With r2SCAN+rVV10, we obtain for CrSbS₄ [C2/m] (T = 600 K) a cubic force at classical thermal amplitudes (% of harmonic) of 22, a percentage share of four-phonon interactions in the scattering of heat-conducting phonons of 8 and a percent of lattice heat conduction due to interband phonon tunneling of 1.
Calculations on HfTeO₅ [C2/c] with r2SCAN meta-GGA yield an ε∞ of 4.12, a lattice contribution to the permittivity ε_latt of 11.4, a refractive index (RI) of 2.03, a birefringence of 0.143, a reflectivity below the band gap of 0.115 and a high-frequency polarizability α∞ of 10.6 Å³ per formula unit.
Calculations on AgIrS₂ [P2₁/m] (T = 300 K) with r2SCAN meta-GGA yield a phonon thermal conductivity (κph) of 11 W/(m K), a lattice thermal conductivity κ_pure of isotopically pure material of 12 W/(m K), a lattice thermal conductivity of a polycrystal with 100 nm grains of 8.2 W/(m K), a phonon thermal diffusivity of 6.1 mm²/s, a volumetric heat capacity at constant volume of 1.87 MJ/(m³ K) and a specific-heat-weighted anharmonic phonon linewidth in percent of frequency of 6.0.
Calculations on Mg₂GeSe₄ [Pnma] (T = 600 K) with r2SCAN meta-GGA yield an a-axis phonon thermal conductivity κph of 1.0 W/(m K), a lattice thermal conductivity κl in the b direction of 1.4 W/(m K) and a LTC along the c-axis of 1.9 W/(m K).
With r2SCAN meta-GGA, we obtain for Na₃BeAlSi₂O₈ [P2₁2₁2] (T = 600 K) a phonon frequency below which 50% of the heat is carried of 62 cm-1 and a phonon frequency below which 90% of the heat is carried of 392 cm-1.
With r2SCAN meta-GGA, we obtain for chalcopyrite CuBSe₂ (remark: signs depend on the cell's orientation) a piezoelectric coefficient e14 of -0.04 C/m² and a piezoelectric coefficient e36 of -0.24 C/m².
Calculations on ErNiP [P6₃/mmc] with r2SCAN meta-GGA yield a phonon cutoff energy of 48 meV.
With r2SCAN meta-GGA, we obtain for LiAsO₃ [C2/c] a F_vib(50 K) of 77 meV per atom, a F_vib(100 K) of 75 meV per atom, a F_vib(200 K) of 67 meV per atom, a F_vib(298 K) of 52 meV per atom, a F_vib(600 K) of -29 meV per atom and a F_vib(1000 K) of -190 meV per atom.